Computed values

Task: estimate the r2SCAN meta-GGA result for Au in an interstitial position in ordered Mg0.125Zn0.875Se (F-43m) (chemically ordered alloy).
Answer: distance from the Au atom to its nearest neighbour, Se (charge +1) 2.41 Å, distance from the Au atom to its nearest neighbour, Zn (charge 0) 2.51 Å and distance from the Au atom to its nearest neighbour, Zn (charge -1) 2.45 Å